- Re-substituted ZnO (P63mc, Zn-site dopant fraction 2.78%, dopant concentration 1.2×10²¹ cm⁻³), periodic array of neutral dopants, at the undoped r2SCAN lattice, site symmetry 1, no spin-orbit coupling: LAK on r²SCAN geometries (remark: not checked against measurements; another form is close in energy, and other methods may prefer it) centroid of the majority-spin Re d resonance in the conduction band, measured from the valence band maximum 3.25 eV, Ed,min − EV for the majority-spin Re d level in the conduction band 3.14 eV, majority-spin Re d band top in the conduction band, referenced to the valence band maximum 3.43 eV, filling fraction of the majority-spin Re d state in the conduction band 0.0 %, share on Re of the majority-spin Re d level in the conduction band 55 %